a-InGaZnO$_{4}$ obtained at a quenching rate of 3 K ps⁻¹, Ga atom (bonded to 4 O; 3.46 Å from the defect) at an O vacancy holding one H (charge +1; as H on metal; the missing O was bonded to 2 In and 1 Zn; nearest metals Zn at 2.1 Å, In at 2.1 Å, In at 2.1 Å, Ga at 3.0 Å and Zn at 3.5 Å) by DFT (r2SCAN) (remark: not checked against measurements; a learned potential made the glass; without the cell's charged background, about 0.2 eV higher per unit of positive charge; with the core hole its sign may differ) => Ga 1s binding energy shift in the initial-state approximation, relative to the Ga mean in the pristine film 0.01 eV, Ga 1s BE shift (initial state only, same atom, defective minus pristine) 0.24 eV